{"formula": "calcium lanthanum oxide (CaLa₂O₂)", "sg": "#139", "xc": "PBEsol", "average surface energy γ_avg of the Wulff particle [J m-2]": 0.55, "flatness of the equilibrium crystal shape": 1.26, "Wulff shape elongation": 1, "sphericity (Wulff construction)": 0.92, "nanoparticle formation energy (size 5 nm) [eV per atom]": -2.117}
{"formula": "Cs₂MoO₁₂PbW₂", "sg": "#5", "xc": "r2SCAN", "B_0 [GPa]": 83}
{"formula": "Ba₃KN₈Ta₃Zn", "sg": "#14", "xc": "HSE06", "calculated energy gap [eV]": 3.25}
{"formula": "Ca2Al2Ge2Te", "sg": "P63mc", "xc": "HSE06", "calculated energy gap [eV]": 0.32}
{"formula": "Co2CrGe", "sg": "Fm-3m", "xc": "r2SCAN", "largest atom-resolved magnetic moment [μB]": 2.16, "volume magnetization μ_0M [T]": 1.01, "modulus of the electron spin polarization P(E_F) [%]": 98, "energy of the lowest non-ferromagnetic order relative to the ferromagnetic state [meV per magnetic atom]": 96}
{"formula": "sulvanite Cu3NbS4", "sg": "P-43m", "case": "Zr on Nb's site", "xc": "the study of a defect (r2SCAN, against HSE06's band edges)", "formation energy of the defect with the Fermi level at mid-gap, under growth conditions that favour it [eV]": 0.69}
{"formula": "C₆InNb₁₂Si₄Tl", "sg": "#174", "xc": "r2SCAN", "V/N [Å³ per atom]": 14.6}
{"formula": "B₂O₆PbZn", "sg": "#14", "xc": "HSE06", "calculated direct band gap [eV]": 2.53, "calculated band gap with SOC [eV]": 2.55}
{"formula": "niobium ruthenium platinum boride (Nb₃RuPtB₄)", "sg": "#59", "xc": "PBEsol", "B_0 [GPa]": 290}
{"formula": "Ti4MoB2HTe", "sg": "I4/mcm", "xc": "PBEsol", "total magnetic moment per atom [Bohr magnetons per atom]": 0.00}
{"formula": "As₆S₅", "sg": "#1", "case": "no spin", "xc": "r2SCAN+rVV10", "V/N [Å³ per atom]": 25.8}
{"formula": "calcium magnesium bismuth telluride (CaMg₄Bi₂Te₂)", "sg": "#164", "xc": "r2SCAN+rVV10", "shear modulus G [GPa]": 15, "Young modulus [GPa]": 39}